Computed values

When cubic IrReTi2 (Fm-3m) is calculated with r2SCAN, harmonic, the r2SCAN-calculated lowest optical vibrational frequency at Γ (minus sign for imaginary modes) is 180 1/cm, the ω_max(Γ) (r2SCAN, no LO-TO splitting) is 299 1/cm, the r2SCAN minimum phonon frequency ω_min over cell-doubling modes (< 0 if imaginary) is 129 1/cm, the largest-magnitude imaginary frequency in the r2SCAN phonon spectrum (shown as negative, 0 if none) is 0 1/cm, the r²SCAN maximum phonon frequency ω_max is 395 1/cm and the mean phonon wavenumber at the r²SCAN level is 209 1/cm.
When triclinic MoLuO3 (P-1) is calculated with r2SCAN+rVV10, the density is 9.01 g/cm^3, the E_compound − E_competing phases is -19 meV atom⁻¹ and the cohesive energy of the solid is 6.80 eV per atom.
When Pt4AsS3 (P-42m) is calculated with DFT-r2SCAN, the compression modulus is 131 GPa.
We ran DFT-r2SCAN on triclinic MoIr2CrO10 (P1) and found that its maximum local moment m_max is 0.94 μB, its μ_0M_s is 0.14 T and its absolute value of the spin polarization at E_F is 32 %.
We ran PBEsol+DMFT at 600 K, paramagnetic on MgCd2FeSn2O8 (P2221) (double counting: following, bands: pbesol, kelvin: 600) and found that its PM-phase electronic gap within DMFT is 0.5 eV and its DMFT long-time local moment along one axis in the paramagnetic state, maximum over sites is 3.87 μB.
We ran DFT-r2SCAN on Ba2YGaTe5 (Cmc21) and found that its formation enthalpy is -1.55 eV per atom.
When orthorhombic Li2Ni2S3O12 (Pbcn) is calculated with r2SCAN+U, the maximum local moment m_max is 1.75 μB, the μ_0M_s is 0.00 T and the energy of the lowest non-ferromagnetic order relative to the ferromagnetic state is -4 meV per magnetic atom.
When the (211) surface of Hf4PtAu2Si (Amm2) is calculated with DFT-r2SCAN, the surface energy γ is 1.55 J m-2.
When Ca2La2O5 (P-1) is calculated with DFT-r2SCAN, the calculated electronic band gap is 3.89 eV.
When orthorhombic Al2BaP2Te (Imm2) is calculated with a learned potential, on a structure that the potential relaxed and DFT didn't, the mean atomic volume of the structure optimised with a machine-learned potential and not with DFT is 25.52 Å³/atom, the E_f (MLIP energy and geometry, not DFT-relaxed) is -0.985 eV per atom and the ML-potential decomposition energy (negative if stable, structure relaxed by the potential and not by DFT) is 222 meV atom⁻¹.
We ran DFT-HSE06 on trigonal Al2TeO6 (P-31m) and found that its formation enthalpy is -2.13 eV per atom.
We ran r2SCAN+rVV10 on tetragonal In2BiYO6 (I4/mmm) and found that its formation enthalpy is -2.00 eV per atom.
When orthorhombic BiNiY (Pnma) is calculated with DFT-r2SCAN, the volume per atom is 21.4 Å³/atom.
When an orthorhombic Zr3O(190) slab (Cmc21) is calculated with DFT-PBEsol, the WF is 3.09 eV.
When BaIrGa (P4/nmm) is calculated with r2SCAN+rVV10, the calculated electronic band gap is 0.00 eV.
We ran DFT-r2SCAN on monoclinic BaBF5 (P21) and found that its density is 4.27 g/cm^3, its E_compound − E_competing phases is -5 meV atom⁻¹ and its cohesive energy of the solid is 5.46 eV per atom.